Computed values

When monoclinic (P21/c) Hf0.5Zr0.5O2 with Ga on 12.5% of the cation sites and compensating vacancies on 3.12% of the O sites (clamped to the polar phase's (001) plane at +2% biaxial strain, in its own lowest orientation, one quasi-random Hf14Zr14Ga4O62 cell) is calculated with r2SCAN (remark: not checked against measurements), the shortest edge of the pseudocubic cell is 5.109 Å, the middle edge of the pseudocubic cell is 5.127 Å and the longest edge of the pseudocubic cell is 5.377 Å.
When non-polar orthorhombic (Pbcn) HfO2 with Al on 12.5% of the cation sites and compensating vacancies on 3.12% of the O sites, with the dopants filling adjacent cation planes in turn, normal to the polar phase's a axis (no applied stress or strain, modeled with a Hf28Al4O62 cell) is calculated with r2SCAN (remark: not checked against measurements), the shortest edge of the pseudocubic cell is 4.869 Å, the middle edge of the pseudocubic cell is 5.174 Å and the longest edge of the pseudocubic cell is 5.654 Å.
We ran LDA on monoclinic (P21/c) ZrO2 with Sc on 6.25% of the cation sites, compensating vacancies on 1.56% of the O sites and uncompensated vacancies on 1.56% of the O sites (stress-free, one quasi-random Zr30Sc2O62 cell) (remark: not checked against measurements) and found that its shortest edge of the pseudocubic cell is 5.088 Å, its middle edge of the pseudocubic cell is 5.170 Å and its longest edge of the pseudocubic cell is 5.233 Å.
When monoclinic (P21/c) HfO2 with Ba on 3.12% of the cation sites and compensating vacancies on 1.56% of the O sites (clamped to the polar phase's (001) plane at -3% biaxial strain, in its own lowest orientation, one quasi-random Hf31BaO63 cell) is calculated with LDA (remark: not checked against measurements), the shortest edge of the pseudocubic cell is 4.829 Å, the middle edge of the pseudocubic cell is 5.046 Å and the longest edge of the pseudocubic cell is 5.343 Å.
When Hf0.5Zr0.5O2 (Pca2₁) (εxx = εyy = +2% referred to the polar phase's (001) plane, this phase's own lowest-energy orientation, one SQS realization, Hf16Zr16O64) is calculated with PBEsol (remark: not checked against measurements), the shortest edge of the pseudocubic cell is 4.972 Å, the middle edge of the pseudocubic cell is 5.135 Å and the longest edge of the pseudocubic cell is 5.347 Å.
We ran r2SCAN+rVV10 on monoclinic HfO2, space group P21/c, with Ce substituted on 12.5% of the cation sublattice (εxx = εyy = +2% referred to the polar phase's (111) plane, this phase's own lowest-energy orientation, one SQS realization, Hf28Ce4O64) (remark: not checked against measurements) and found that its shortest edge of the pseudocubic cell is 5.002 Å, its middle edge of the pseudocubic cell is 5.140 Å and its longest edge of the pseudocubic cell is 5.343 Å.
When tetragonal (P42/nmc) Hf0.5Zr0.5O2 with Se on 3.12% of the anion sites (fully relaxed Hf16Zr16O62Se2 supercell, one special quasi-random structure) is calculated with PBEsol (remark: not checked against measurements; the tetragonal cell is distorted, and is tetragonal only on average), the shortest edge of the pseudocubic cell is 5.113 Å, the middle edge of the pseudocubic cell is 5.136 Å and the longest edge of the pseudocubic cell is 5.263 Å.
We ran PBEsol on Al-doped monoclinic HfO2 (P21/c) with Al on 6.25% of cation sites and charge-compensating vacancies on 1.56% of O sites (fully relaxed Hf30Al2O63 supercell, one special quasi-random structure) (remark: not checked against measurements) and found that its shortest edge of the pseudocubic cell is 5.094 Å, its middle edge of the pseudocubic cell is 5.138 Å and its longest edge of the pseudocubic cell is 5.271 Å.
When Pca2₁ HfO2 with 6.25% Ce on the cation sites (εxx = εyy = -3% referred to the polar phase's (001) plane, this phase's own lowest-energy orientation, one SQS realization, Hf30Ce2O64) is calculated with r2SCAN+rVV10 (remark: not checked against measurements), the shortest edge of the pseudocubic cell is 4.895 Å, the middle edge of the pseudocubic cell is 5.094 Å and the longest edge of the pseudocubic cell is 5.310 Å.
When Sc-doped monoclinic ZrO2 (P21/c) with Sc on 6.25% of cation sites and charge-compensating vacancies on 1.56% of O sites (εxx = εyy = -3% referred to the polar phase's (001) plane, this phase's own lowest-energy orientation, one SQS realization, Zr30Sc2O63) is calculated with r2SCAN+rVV10 (remark: not checked against measurements), the shortest edge of the pseudocubic cell is 4.908 Å, the middle edge of the pseudocubic cell is 5.102 Å and the longest edge of the pseudocubic cell is 5.413 Å.
When the antipolar Pbca phase of HfO2 with La and Mo substituted on 6.25% and 3.12% of the cation sites, respectively (fully relaxed Hf29La2MoO64 supercell, one special quasi-random structure) is calculated with LDA (remark: not checked against measurements), the shortest edge of the pseudocubic cell is 4.990 Å, the middle edge of the pseudocubic cell is 5.037 Å and the longest edge of the pseudocubic cell is 5.198 Å.
When monoclinic (P21/c) ZrO2 with Al on 6.25% of the cation sites and compensating vacancies on 1.56% of the O sites (clamped to the polar phase's (001) plane at +1% biaxial strain, in its own lowest orientation, one quasi-random Zr30Al2O63 cell) is calculated with PBEsol (remark: not checked against measurements), the shortest edge of the pseudocubic cell is 5.084 Å, the middle edge of the pseudocubic cell is 5.169 Å and the longest edge of the pseudocubic cell is 5.293 Å.
We ran r2SCAN on the non-polar Pbcn phase of HfO2 with 6.25% of the cations replaced by Si (εxx = εyy = +2% referred to the polar phase's (111) plane, this phase's own lowest-energy orientation, one SQS realization, Hf30Si2O64) (remark: not checked against measurements) and found that its shortest edge of the pseudocubic cell is 4.952 Å, its middle edge of the pseudocubic cell is 5.148 Å and its longest edge of the pseudocubic cell is 5.567 Å.
When Pca2₁ Hf0.5Zr0.5O2 with 6.25% Ti on the cation sites (εxx = εyy = 0% referred to the polar phase's (001) plane, this phase's own lowest-energy orientation, one SQS realization, Hf15Zr15Ti2O64) is calculated with PBEsol (remark: not checked against measurements), the shortest edge of the pseudocubic cell is 5.014 Å, the middle edge of the pseudocubic cell is 5.042 Å and the longest edge of the pseudocubic cell is 5.234 Å.
When monoclinic (P21/c) HfO2 with Sr on 3.12% of the cation sites and compensating vacancies on 1.56% of the O sites (clamped to the polar phase's (111) plane at 0% biaxial strain, in its own lowest orientation, one quasi-random Hf31SrO63 cell) is calculated with LDA (remark: not checked against measurements; the monoclinic phase is strongly distorted), the shortest edge of the pseudocubic cell is 5.021 Å, the middle edge of the pseudocubic cell is 5.120 Å and the longest edge of the pseudocubic cell is 5.341 Å.
We ran r2SCAN on Pca2₁ ZrO2 with 6.25% Ti on the cation sites (εxx = εyy = -2% referred to the polar phase's (001) plane, this phase's own lowest-energy orientation, one SQS realization, Zr30Ti2O64) (remark: not checked against measurements) and found that its shortest edge of the pseudocubic cell is 4.951 Å, its middle edge of the pseudocubic cell is 5.182 Å and its longest edge of the pseudocubic cell is 5.303 Å.
When monoclinic HfO2, space group P21/c, with Ti substituted on 12.5% of the cation sublattice (fully relaxed Hf28Ti4O64 supercell, one special quasi-random structure) is calculated with LDA (remark: not checked against measurements), the shortest edge of the pseudocubic cell is 5.010 Å, the middle edge of the pseudocubic cell is 5.108 Å and the longest edge of the pseudocubic cell is 5.188 Å.
When HfO2 (Pca2₁) (in-plane lattice fixed to the polar phase's (001) plane at -3% biaxial strain, most stable orientation of this phase) is calculated with PBEsol (remark: not checked against measurements), the shortest edge of the pseudocubic cell is 4.867 Å, the middle edge of the pseudocubic cell is 5.071 Å and the longest edge of the pseudocubic cell is 5.282 Å.
When Hf0.5Zr0.5O2 in the monoclinic P21/c phase with cation-site fractions of 3.12% Al and 3.12% Y and a compensating O-site vacancy fraction of 1.56% (fully relaxed Hf15Zr15AlYO63 supercell, one special quasi-random structure) is calculated with LDA (remark: not checked against measurements), the shortest edge of the pseudocubic cell is 5.078 Å, the middle edge of the pseudocubic cell is 5.151 Å and the longest edge of the pseudocubic cell is 5.221 Å.
We ran HSE06 on Hf0.5Zr0.5O2 with the monoclinic P21/c structure and dual cation substitution by Ge (6.25%) and Ti (6.25%) (fully relaxed Hf14Zr14Ge2Ti2O64 supercell, one special quasi-random structure) (remark: not checked against measurements) and found that its shortest edge of the pseudocubic cell is 5.098 Å, its middle edge of the pseudocubic cell is 5.118 Å and its longest edge of the pseudocubic cell is 5.330 Å.
We ran r2SCAN+rVV10 on Mg-doped monoclinic Hf0.5Zr0.5O2 (P21/c) with Mg on 3.12% of cation sites and charge-compensating vacancies on 1.56% of O sites (εxx = εyy = +2% referred to the polar phase's (001) plane, this phase's own lowest-energy orientation, one SQS realization, Zr16Hf15MgO63) (remark: not checked against measurements) and found that its shortest edge of the pseudocubic cell is 5.136 Å, its middle edge of the pseudocubic cell is 5.139 Å and its longest edge of the pseudocubic cell is 5.346 Å.
When P42/nmc-phase Hf0.5Zr0.5O2 whose cation sites are 6.25% Er and whose O sites are 1.56% vacant, the vacancies compensating the dopant (εxx = εyy = 0% referred to the polar phase's (111) plane, this phase's own lowest-energy orientation, one SQS realization, Hf15Zr15Er2O63) is calculated with PBEsol (remark: not checked against measurements), the shortest edge of the pseudocubic cell is 5.069 Å, the middle edge of the pseudocubic cell is 5.082 Å and the longest edge of the pseudocubic cell is 5.167 Å.
We ran HSE06 on P42/nmc-phase Hf0.25Zr0.75O2 whose cation sites are 6.25% Sc and whose O sites are 1.56% vacant, the vacancies compensating the dopant (fully relaxed Zr23Hf7Sc2O63 supercell, one special quasi-random structure) (remark: not checked against measurements) and found that its shortest edge of the pseudocubic cell is 5.069 Å, its middle edge of the pseudocubic cell is 5.069 Å and its longest edge of the pseudocubic cell is 5.172 Å.